## InGaZnO4 [P2/m], vacancy of O next to interstitial H, Ga and Zn ordered in rows, charge +1, Cs symmetry
RPBE at r2SCAN's lattice results
H–Ga bond length at the defect (84-site supercell, single k-point): 1.804 angstrom

## α-GaN, pair made of an interstitial H atom and P on the N site, charge -1, Cs symmetry
PBEsol at r2SCAN's lattice results
shortest H–Ga bond length at the defect: 1.648 angstrom

## CuAu-type In0.5Ga0.5As, pair made of an interstitial H atom and an As monovacancy, In and Ga in alternate (001) planes (the real alloy is mostly random), charge 0, Cs symmetry
RPBE at r2SCAN's lattice results
remark: the structure may be metastable in r2SCAN
H–Ga bond length at the defect (64-site supercell, single k-point): 1.587 angstrom